{"formula": "Rh3Be4", "sg": "R-3", "xc": "DFT (r2SCAN)", "density [g/cm³]": 8.00, "cohesive energy [eV/atom]": 5.15, "states at Fermi level [per eV per atom]": 0.306}
{"formula": "Ta2WB2", "sg": "P4/mbm", "xc": "DFT (r2SCAN)", "formation energy [eV per atom]": -0.73}
{"formula": "AsBiPoS2", "sg": "P2_1/c", "xc": "hybrid DFT (HSE06)", "calculated band gap [eV]": 1.51}
{"formula": "TlInS2", "sg": "I-4m2", "xc": "HSEsol", "formation energy [eV per atom]": -0.58}
{"formula": "PbHgF3", "sg": "Cmce", "xc": "DFT (r2SCAN)", "magnetic moment [μB per atom]": 0.00}
{"formula": "Be4MnSe5", "sg": "I-4", "xc": "DFT (r2SCAN)", "density [g/cm³]": 4.33, "energy above competing phases [meV/atom]": 36, "cohesive energy [eV/atom]": 4.01}
{"formula": "CaO3Re", "sg": "P-1", "xc": "DFT (r2SCAN)", "volume [Å³ per atom]": 12.4}
{"formula": "CsF6Mn2", "sg": "Fd-3m", "xc": "r2SCAN+U", "density [g/cm³]": 3.99, "states at Fermi level [per eV per atom]": 0.18}